Simulation summary

1. α-cristobalite SiO2(101) with 4.9 single silanols per nm², band of the bend of OH bonded to Ru and Si (one mode per cell) at the reacting site after the step O-H* + Ru(EtCp)(dmpd) → O-Ru(EtCp)* + Hdmpd (dmpd = 2,4-dimethylpentadienyl), 1.6 nm² cell: DFT-PBEsol (remark: such values missed their lab check in r2SCAN+rVV10; the product may have lower forms) harmonic wavenumber 930 cm-1
2. β-phase Si$_3$N$_4$ (0001) surface with areal densities of 6.0 NH$_2$/nm² and 6.0 NH/nm², band of the symmetric N-H stretch of weakly hydrogen-bonded NH2 bonded to Si (7 modes per cell) at the reacting site before the step N-H* + MoF6 → N-MoF5* + HF, lateral cell size 1.5 nm²: r2SCAN+rVV10 (remark: such values missed their lab check in r2SCAN+rVV10) harmonic wavenumber (intensity-weighted mean) 3499 cm-1, harmonic wavenumber with D in place of H 2529 cm-1
3. hydroxylated α-Al2O3(0001), with 15.3 bridging OH per nm², band of the O-H stretch of hydrogen-bonded OH bonded to two Al (the lower in wavenumber of 2 such; one mode per cell) at the reacting site after the step O-H* + Hf(MeCp)2Me(OMe) → O-Hf(MeCp)2(OMe)* + CH4, 1.4 nm² cell: r2SCAN+rVV10 (remark: such values missed their lab check in r2SCAN+rVV10; the product may have lower forms) harmonic wavenumber 3490 cm-1, harmonic wavenumber with D in place of H 2547 cm-1
4. AlN(10$\bar{1}$0) slab with a single H adsorbed on every top-layer N and a single NH$_2$ on every top-layer Al, band of the rock of CH3 bonded to Si (mixed with the antisymmetric Si-C stretch of CH3 bonded to Si; the 3rd highest in wavenumber of 3 such; 2 modes per cell) at the reacting site after the step N-H* + SiMe3(NMe2) → N-SiMe3* + HNMe2, lateral cell size 0.9 nm²: rev-vdW-DF2 (remark: the product may have lower forms) harmonic wavenumber (intensity-weighted mean) 656 cm-1